Calculated properties

## Ga4Al4N7P (Cm, monoclinic), neutral native P interstitial, 32-atom cell, μi = μi(pure element)
TM results
remark: doubtful: it includes the strain energy of another functional's geometry
ΔEf: 4.69 eV

## Ti2Pd2Au2InAl (P-4m2, tetragonal), neutral antisite In on the Pd sublattice, 32-atom cell, μi = μi(pure element)
PBEsol results
ΔEf: 1.73 eV

## NbFePd14 (P4/mmm, tetragonal), neutral antisite Fe on the Pd sublattice (site 4 of 5), 32-atom cell, μi = μi(pure element)
optB86b-vdW results
remark: doubtful: it includes the strain energy of another functional's geometry
ΔEf: 0.16 eV

## RbMg4Sb3 (R-3m, rhombohedral), neutral vacancy on the Sb sublattice (4-fold site), 32-atom cell, μi = μi(pure element)
r2SCAN results
ΔEf: 3.20 eV

## CaNb2O6 (C2/m, monoclinic), neutral vacancy on the Ca sublattice, 36-atom cell, μi = μi(pure element)
HSE06 results
remark: doubtful: it includes the strain energy of another functional's geometry
ΔEf: 12.74 eV

## Mg3La4Ag (P4/mmm, tetragonal), neutral vacancy on the La sublattice (8-fold site), 32-atom cell, μi = μi(pure element)
LDA results
remark: doubtful: it includes the strain energy of another functional's geometry
ΔEf: 1.77 eV

## CaZnSi (P63/mmc), neutral Zn vacancy, 54-atom cell, from the pure elements
SCAN+rVV10 results
remark: doubtful: it includes the strain energy of another functional's geometry
ΔEf: 1.49 eV

## C15 CaRh2, neutral N interstitial defect, 24-site supercell, μ_Ca at the Ca-rich limit
LAK results
remark: doubtful: it includes the strain energy of another functional's geometry
ΔEf: 0.50 eV

## Li2BaTiO4 (I-42m, tetragonal), neutral vacancy on the O sublattice, 32-atom cell, μi = μi(pure element)
PBEsol results
ΔEf: 6.08 eV

## Ca2Pt3CuGa4 (P-4m2, tetragonal), neutral antisite Ca on the Pt sublattice (4-fold site), 30-atom cell, μi = μi(pure element)
r2SCAN results
ΔEf: 2.60 eV

## Sc2S (P63mc, hexagonal), neutral vacancy on the Sc sublattice (site 2 of 2), 24-site supercell, μ_Sc at the Sc-rich limit
LDA results
remark: doubtful: it includes the strain energy of another functional's geometry
ΔEf: 2.48 eV

## Sc3Ru2Ir (P4/mmm, tetragonal), neutral antisite Ir on the Sc sublattice (next to 8 Ru), 24-atom cell, μi = μi(pure element)
r2SCAN results
remark: doubtful
ΔEf: 1.13 eV